corundum (Al₂O₃), Si–Zn defect pair (Si_Al–Zn_Al), charge -1, spin 1/2, about C1 symmetry, nucleus: O with 3 Al at 1.79 to 1.91 Å, 2.36 Å from the atom with the most spin by HSE06 (remark: this charge is never the stable one) → principal component of A(¹⁷O) with the smallest absolute value -97.5 MHz, intermediate-magnitude principal value of the ¹⁷O hyperfine tensor -97.6 MHz, largest-magnitude principal value of the ¹⁷O hyperfine tensor -138 MHz, core-polarization contribution to the ¹⁷O isotropic hyperfine coupling constant 9.36 MHz
monoclinic HfO₂ (space group P2₁/c), Si–Li defect pair (Si_Hf–Liᵢ), charge 0, spin 1/2, about C1 symmetry, nucleus: O with 1 Li at 1.90 Å and 3 Hf at 2.12 to 2.21 Å, 2.73 Å from the atom with the most spin by HSE06 (remark: this charge is never the stable one) → principal component of A(¹⁷O) with the smallest absolute value -15.7 MHz, intermediate-magnitude principal value of the ¹⁷O hyperfine tensor -15.8 MHz, largest-magnitude principal value of the ¹⁷O hyperfine tensor -29.4 MHz, core-polarization contribution to the ¹⁷O isotropic hyperfine coupling constant 3.19 MHz